[rev-vdW-DF2] SiI₂(ads) on (Co,Si)-terminated CoSi(100) with O preadsorbed at 7.7 nm⁻², 1.17 nm² cell (remark: the surface itself rearranges; the layer rearranges into a higher form than its reference, and a lower one may exist; the layer has a lower arrangement that the search missed): adsorbate net charge from Bader charge analysis = 0.20 e, ΔΦ_ads = -0.41 eV, highest harmonic vibrational frequency of the adsorbate = 336 cm⁻¹
[rev-vdW-DF2] Ta(NH)Cl₂ on N-terminated ε-TaN(10-11) (remark: some starts fell apart, so it may be short-lived): adsorbate net charge from Bader charge analysis = -0.60 e, ΔWF on adsorption, 1.12 nm² per adsorbate = -0.09 eV, highest harmonic vibrational frequency of the adsorbate = 3295 cm⁻¹
[rev-vdW-DF2] HCO* on Si-terminated CoSi₂(111): adsorbate net charge from Bader charge analysis = -0.79 e, ΔWF on adsorption, 1.12 nm² per adsorbate = -0.14 eV, highest harmonic vibrational frequency of the adsorbate = 2918 cm⁻¹
[r2SCAN+rVV10] CH₂F₂ on amorphous Al₂O₃ with 7.2 OH/nm², coverage 0.90 per nm², intact (remark: one small patch, and a learned potential made the glass; the surface is metastable, as it has a lower form): Q_Bader(adsorbate), net = -0.02 e, vacuum-level change caused by the adsorbate = -0.40 eV
[rev-vdW-DF2] Mo(N(CH3)2)3N adsorbed on Mo/N-terminated β-Mo2N(001): adsorbate net charge from Bader charge analysis = -0.88 e, ΔWF on adsorption, 1.62 nm² per adsorbate = -0.46 eV, highest harmonic vibrational frequency of the adsorbate = 3051 cm⁻¹
[rev-vdW-DF2] AlClI₃ adsorbed on the Al/Ir-terminated IrAl(110) surface (remark: a bond is so stretched that an adsorbate may be little more than its pieces; some starts fell apart, so it may be short-lived): adsorbate net charge from Bader charge analysis = 0.20 e, ΔWF on adsorption, 1.02 nm² per adsorbate = -0.08 eV, highest harmonic vibrational frequency of the adsorbate = 472 cm⁻¹
[r2SCAN+rVV10] clean NiAl(110) with adsorbed OH, coverage 1.08 per nm², intact (remark: a lower site may have been missed): Q_Bader(adsorbate), net = -0.89 e, change in work function on adsorption (ΔΦ) = -0.58 eV, unsigned net spin moment of the adsorbate by Hirshfeld population analysis = 0.00 μ_B
[r2SCAN+rVV10] trisilylamine adsorbed on bare Si(100), with buckled dimers (p(2×2)), coverage 0.85 per nm², intact (remark: at best metastable, as a reacted form is lower in r2SCAN+rVV10): Q_Bader(adsorbate), net = -0.16 e, vacuum-level change caused by the adsorbate = -0.93 eV
[rev-vdW-DF2] CH₃C(CH)CHC(CH₂)CH₃(ads) on Ru(10-15): adsorbate net charge from Bader charge analysis = -0.78 e, ΔWF on adsorption, 1.35 nm² per adsorbate = -0.61 eV, highest harmonic vibrational frequency of the adsorbate = 3063 cm⁻¹
[r2SCAN+rVV10] BF₃ on the rutile TiO₂ (110) surface, bare, coverage 0.87 per nm², intact (remark: at best metastable, as a reacted form is lower in r2SCAN+rVV10): Q_Bader(adsorbate), net = 0.02 e, vacuum-level change caused by the adsorbate = 0.44 eV
[r2SCAN+rVV10] ZrCp(NMe2)3 adsorbed on hydroxylated monoclinic HfO2(-111), with 2.3 terminal OH and 2.3 bridging OH per nm², coverage 0.76 per nm², intact: Q_Bader(adsorbate), net = 0.11 e, vacuum-level change caused by the adsorbate = -1.02 eV
[r2SCAN+rVV10] OH adsorbed on GaN(0001), with OH on three in four of the top Ga atoms and H2O on the rest, coverage 0.95 per nm², intact (remark: a self-trapped state could be lower; the gap nearly closes, so it's sensitive to the cell and method; the slab has an unscreened polarization field; the surface is metastable, as it has a lower form; at best metastable, as a reacted form is lower in r2SCAN+rVV10; a bond of the surface opens): Q_Bader(adsorbate), net = -0.68 e, vacuum-level change caused by the adsorbate = 0.15 eV, unsigned net spin moment of the adsorbate by Hirshfeld population analysis = 0.01 μ_B